bcc Cs by DFT-LDA → N(E) within ~0.2 eV of EF 1.272 states/eV per atom, average Fermi velocity 5.318 10⁵ m/s
MoSiAs (P4/nmm, No. 129) by r2SCAN meta-GGA → N(E) within ~0.2 eV of EF 0.530 states/eV per atom, polycrystalline shear modulus in the Voigt-Reuss-Hill approximation 91.27 GPa, Young's modulus E in the Hill approximation 231.9 GPa, C11 258.8 GPa, C12 143.8 GPa, C13 106.4 GPa